Crystal  Space group  Case  Theory  Remark  Result
Ir3 O8 Ti1  #65  -  PBE  -  DOS near E_F (about ±0.4 eV) 0.411 states/eV per atom
Al7 Co4 Ir1  #47  -  vdW-DF  -  DOS near E_F (about ±0.4 eV) 0.619 states/eV per atom
Bi3 Eu1  #123  -1.5% equibiaxial strain in (001)  AM05+U  -  DOS near E_F (about ±0.4 eV) 0.518 states/eV per atom; largest atomic spin magnetic moment 6.765 μB
O4 V1 W1  #13  -  PBEsol  -  DOS near E_F (about ±0.4 eV) 0.535 states/eV per atom; spin polarization near the Fermi level 57.84 %; largest atomic spin magnetic moment 1.964 μB
C7 Ge1 Sn8  #156  +1.6% equibiaxial strain in (0001)  LDA  -  DOS near E_F (about ±0.4 eV) 0.118 states/eV per atom
Pt3 S2 Se8 Zr2  #164  -  GFN1-xTB (tight binding)  doubtful: it relaxed to a cell whose proportions differ from the given one's by over 8%  DOS near E_F (about ±0.4 eV) 0.536 states/eV per atom
Co1 Fe3 Ni8  #10  +1.5% equibiaxial strain in (010)  LDA  -  DOS near E_F (about ±0.4 eV) 0.885 states/eV per atom; spin polarization near the Fermi level -47.88 %; largest atomic spin magnetic moment 2.714 μB; total energy per atom referenced to zero strain 4.194 meV atom⁻¹; average of the two in-plane principal stresses (tension taken as positive) 4.216 GPa
Al3 B5 N4 P4  #8  uniaxially strained by -4.5% along [100], zero transverse strain  PBE+D3(BJ)  -  DOS near E_F (about ±0.4 eV) 0.136 states/eV per atom; total energy per atom referenced to zero strain 13.03 meV atom⁻¹; uniaxial stress (+ tensile, − compressive) -7.971 GPa
C4 Ge2 Pb3 Si3  #156  -  r2SCAN  -  DOS near E_F (about ±0.4 eV) 0.163 states/eV per atom
N6 Ti1 Zr5  #47  -  revPBE  -  DOS near E_F (about ±0.4 eV) 0.342 states/eV per atom
Ti8Si5Ge3  P2/m  +3% biaxial strain in the (001) plane  r2SCAN  -  DOS near E_F (about ±0.4 eV) 0.527 states/eV per atom
Ge6 Si5 Ta1  #115  at 6 GPa  GFN1-xTB (tight binding)  -  DOS near E_F (about ±0.4 eV) 0.595 states/eV per atom
Pb5 S4 Se2 Zn1  #38  -  rev-vdW-DF2  -  DOS near E_F (about ±0.4 eV) 0.116 states/eV per atom
Zr2CN  P4/mmm  -  WC  -  DOS near E_F (about ±0.4 eV) 0.253 states/eV per atom
Ge1 Pt4 Si3  #26  -  rSCAN  doubtful: the average over energy may be far from the value at the Fermi level itself, and can even change the other way  DOS near E_F (about ±0.4 eV) 0.238 states/eV per atom
Co2 Fe2 Ni1 Pt1  #38  +2% equibiaxial strain in (001)  PBE  -  DOS near E_F (about ±0.4 eV) 0.961 states/eV per atom; spin polarization near the Fermi level -60.58 %; largest atomic spin magnetic moment 2.791 μB; total energy per atom referenced to zero strain 3.953 meV atom⁻¹; average of the two in-plane principal stresses (tension taken as positive) 2.753 GPa
Ge3 Sn1  #8  -  PBEsol  -  DOS near E_F (about ±0.4 eV) 0.088 states/eV per atom
Nb1 Ni1 Si2  #25  -  SCAN  -  DOS near E_F (about ±0.4 eV) 0.407 states/eV per atom
SnPt3SSe7  P3m1  +2.4% biaxial strain in the (0001) plane, other dimensions held  GFN1-xTB (tight binding)  -  DOS near E_F (about ±0.4 eV) 0.443 states/eV per atom; total energy per atom referenced to zero strain 13.23 meV atom⁻¹; average of the two in-plane principal stresses (tension taken as positive) 4.486 GPa
C3 Ge3 Pb1 Si5  #156  -  revPBE  -  DOS near E_F (about ±0.4 eV) 0.268 states/eV per atom
C6 Ge1 Si7  #160  at 4 GPa  r2SCAN+rVV10  -  DOS near E_F (about ±0.4 eV) 0.115 states/eV per atom
Se2 Te2 V1 Y1  #187  -  LDA  -  DOS near E_F (about ±0.4 eV) 0.750 states/eV per atom; largest atomic spin magnetic moment 1.543 μB
Ti3Hf2Nb3Si8  Pmm2  -  PBE  -  DOS near E_F (about ±0.4 eV) 0.571 states/eV per atom
Al8 Mn4 Zr1  #139  at 2 GPa  LAK  -  DOS near E_F (about ±0.4 eV) 0.478 states/eV per atom